a-SiO₂ surface at a coverage of 4.1 OH/nm², band of the O-H stretch of hydrogen-bonded OH bonded to Si (the higher in wavenumber of 2 such; one mode per cell) at the reacting site before the step O-H* + SiMe3(NEt2) → O-SiMe2(NEt2)* + CH4, supercell cross-section 1.5 nm²; r2SCAN+rVV10 (remark: such values missed their lab check in r2SCAN+rVV10; one small patch, and a learned potential made the glass; rough for a hydrogen-bonded group); anharmonic wavenumber (Morse estimate): 3388 cm-1